With HSE06-D3(BJ)//r2SCAN+rVV10, we obtain for the etch step (*GeH)(*Si)2Si(OH) + HF(g) + H2O(g) → (*GeH)(*Si)SiF(OH) + *SiH + H2O(g) (HF breaking the Si-Si back bond, with H2O as the proton's relay) on (100)-oriented Si0.5Ge0.5 with every surface dimer passivated as Si–OH and Ge–H, on alternate sides of the dimer row (target Si bound before the step to O at 1.66 Å, Ge at 2.47 Å and two Si neighbours at 2.35 and 2.36 Å, 2.35 Å bond severed, in-plane cell area 1.22 nm²) (remark: not checked against measurements; a better way to the gas may need less; one random arrangement of the alloy; other bonds change too) a desorption energy of the gas-phase product of 0.43 eV.

With RPBE//r2SCAN+rVV10, we obtain for the etch step (*N)SiF3 + COF2(g) → *N(COF) + SiF4(g) (COF2 breaking the last Si-N back bond; once the site has reacted with 2 HF) on β-Si3N4(0001) with a mixed termination of 6.0 NH and 6.0 F per nm² (simulation box with 1.50 nm² in-plane area) (remark: not checked against measurements; a better way to the gas may need less) a desorption energy of the gas-phase product of -0.17 eV.

With RPBE//r2SCAN+rVV10, we obtain for the reaction O-H* + Zr(NEtMe)4 → O-Zr(NEtMe)3* + HNEtMe (first ligand exchange) on hydroxylated hexagonal La2O3(0001), with 10.0 OH per nm² (1.20 nm² cell) (remark: not checked against measurements; includes a rearrangement after desorption) a desorption energy of the gaseous product of -1.69 eV.

With HSE06-D3(BJ)//r2SCAN+rVV10 with a CCSD(T) cluster correction, we obtain for the etch step (*O)SiF3 + HF(g) → *OH + SiF4(g) (HF breaking the last Si-O back bond; once the site has reacted with 2 HF) on α-cristobalite SiO2(101) with a surface NH2 density of 4.9 nm⁻² (simulation box with 1.63 nm² in-plane area) (remark: not checked against measurements; a better way to the gas may need less; the surface is metastable, as it has a lower form) a desorption energy of the gas-phase product of 0.43 eV.